crystal  symmetry  observed  theory  enthalpy of formation [eV/atom]
BiRhSm  Pnma  -  r2SCAN meta-GGA  -0.83
perovskite AlTi$_{3}$C  -  -  r2SCAN meta-GGA  -0.67
KSnP  R-3m  -  r2SCAN+rVV10  -0.46
YC$_{2}$O$_{4}$Br$_{3}$  C2/m  -  r2SCAN+rVV10  -1.61
PtIrEu$_{2}$  Amm2  -  r2SCAN meta-GGA  -0.66
MoNb$_{4}$C$_{5}$  I4/m  -  GGA-PBE  -0.40
PbHgNa$_{2}$  Cmcm  -  r2SCAN meta-GGA  -0.24
Au$_{3}$LiS$_{2}$  Ibam  -  r2SCAN+rVV10  -0.42
Os$_{2}$Ru$_{3}$Th$_{2}$B$_{4}$  Fmmm  -  r2SCAN meta-GGA  -0.54
NH$_{4}$Cu$_{2}$F$_{5}$  Cc  -  r2SCAN meta-GGA  -1.38
Pd$_{2}$ThGd  Amm2  -  r2SCAN meta-GGA  -0.82
spinel MnFe2O4  Fd-3m  formation enthalpy = -1226.3 kJ/mol (298 K)  HSE06 hybrid DFT  -1.85
Zr2Cd4O  P-3m1  -  r2SCAN meta-GGA  -0.79
CrMn$_{2}$O$_{4}$  Fd$\bar{3}$m  -  r2SCAN meta-GGA  -1.99
La2AgO4  I4/mmm  -  r2SCAN meta-GGA  -2.48
Cu3PS4  I-42m  -  HSEsol  -0.43
Rb$_{3}$SeBr  R$\bar{3}$m  -  r2SCAN meta-GGA  -1.50
Al$_{2}$Ga$_{2}$Eu  I4/mmm  -  r2SCAN meta-GGA  -0.49
double perovskite Cs2NaMoCl6  Fm-3m  -  GGA-PBE  -1.60
VTbB$_{4}$  Cmmm  -  GGA-PBE  -0.70
NbTaN$_{2}$  I$\bar{4}$  -  r2SCAN meta-GGA  -1.11
NaSiBO$_{4}$  I$\bar{4}$  -  GGA-PBE  -2.50
Mo$_{3}$V$_{2}$Li$_{5}$O$_{10}$  P1  -  r2SCAN+U+rVV10  -2.17
Ti$_{2}$Pr$_{2}$O$_{3}$Se$_{2}$  I4/mmm  -  r2SCAN meta-GGA  -2.65
TaHfTeI$_{7}$  P$\bar{1}$  -  r2SCAN+D4  -0.73
ZB InP  -  formation enthalpy = -88.7 kJ/mol (298 K)  r2SCAN+rVV10  -0.35
Ag$_{4}$Y$_{5}$KO$_{10}$  P6$_{3}$/mmc  -  r2SCAN meta-GGA  -2.59
Rh$_{4}$La$_{2}$P$_{3}$  I$\bar{4}$m2  -  r2SCAN meta-GGA  -1.24
AuBrF  I-42d  -  rev-vdW-DF2  -0.52
Cu$_{4}$Pt$_{5}$As  P$\bar{1}$  -  r2SCAN meta-GGA  -0.14
(C6H4O2)(Cl2)  P-1  -  r2SCAN+D4  -0.17
pyrochlore Lu2Ge2O7  Fd-3m  -  r2SCAN meta-GGA  -2.84